DFT results

Crystal & Symmetry & Theory & Formation energy [eV per atom] \\
\hline
hexagonal Hf$_{2}$Fe$_{3}$Cu & #194 & r2SCAN & -0.15 \\
monoclinic Ca$_{6}$Pt$_{2}$N & #12 & r2SCAN & -0.76 \\